| formula | space group | case | functional | surface energy γ [J/m²] |
|---|---|---|---|---|
| ScTeSe4(310) slab | C2/m, monoclinic | terminated by half a layer of Te, with Se beneath | r²SCAN+rVV10 | 0.19 |
| Ni4Sr3Ge4(010) slab | Immm, orthorhombic | Ni4Sr3Ge4-terminated, with Ni4Sr3Ge4 beneath | r2SCAN | 1.01 |
| Bi2Te2O7 | C2/m | (001) surface, ending in half a plane of O over Te | r2SCAN | 0.37 |
| Zn2MgF6(110) slab | P4_2/mnm, tetragonal | terminated by 3 F, with Mg2Zn4F6 beneath | r2SCAN | 0.65 |